Calculated properties

Mn2GaAlO5 [P63/mmc] by PBE+U -> net magnetic moment 0.00 μB per atom
orthorhombic Ga1 S4 V1 [No. 63] by PET-OMAD-S (machine-learned potential) -> volume 20.4 Å³ per atom
triclinic Bi1 Li1 O12 V4 [No. 2], under 10 GPa pressure by r2SCAN meta-GGA -> longest distance from Li to its first shell of neighbours 2.126 Å, change in volume -8.961 %
monoclinic Mg1 O6 Zn5 [No. 8], biaxially strained by -2.4% in the (001) plane by SevenNet-0 (machine-learned potential) -> energy relative to the unstrained cell 9.670 meV/atom, mean in-plane stress, positive in tension -5.316 GPa